DFT results

rev-vdW-DF2 run on B diffusing outward at the Ir(111) surface, 1.7 B atoms/nm², from its most stable site 2.15 to 4.3 Å deep to that up to 2.15 Å deep (remark: not checked against measurements; a deeper site is probably more stable) finished: attempt frequency ν0 (T = 300 °C) = 1.2e+13 s⁻¹
rev-vdW-DF2 run on bilayer of α-In2Se3-type Ga2Se3 (fourfold side up) on α-In2Se3-type Ga2Se3 (fourfold side down) in AbBcA BcAaB stacking, sites lettered from the bottom, anions in capitals (remark: not checked against measurements; sensitive to the choice of valence shells) finished: vertical distance between the nearest atomic planes of adjacent layers = 3.027 Å
RPBE on r²SCAN geometries run on Mo1 Si2 (I4/mmm), molybdenum vacancy migration, self-diffusion (remark: not checked against measurements; a structure wasn't relaxed in its final electronic state; activation energies built on it missed their lab check) finished: migration energy in the (001) plane = 5.95 eV, upper-bound activation energy for migration in three dimensions = 8.48 eV
r²SCAN + a wind-force scattering model run on Ta (Im-3m), Sb solute–vacancy exchange jump into a neighboring Ta site, 2.86 Å jump with fractional vector 0.5, 0.5, 0.5 (remark: this method missed its lab check; its sign is often wrong in transition metals) finished: wind effective charge–resistivity product K for current along the hop direction (negative if the atom is pushed with the electrons) = 109 micro-ohm cm